{"compound": "Mg5Y3", "space_group": "I4/mmm", "method": "DFT-PBEsol", "atomic volume [Å^3/atom]": 25.4}
{"compound": "brownmillerite-type C2A", "method": "r²SCAN+D3(BJ)", "lowest optical-branch frequency at the BZ center (negative for an imaginary mode) [1/cm]": 165.2, "relative permittivity εr (electronic contribution, averaged over directions)": 3.211, "zero-frequency electronic refractive index (directional average)": 1.792}
{"compound": "intermetallic Y3Au2Zn", "space_group": "#123", "method": "PET-MAD-S 1.6 (machine-learned potential)", "remark": "without LO-TO splitting", "highest Γ-point phonon frequency [1/cm]": 162}
{"compound": "CdGeIn2O6", "space_group": "#146", "method": "DFT-PBEsol", "ΔHf [eV per atom]": -1.55}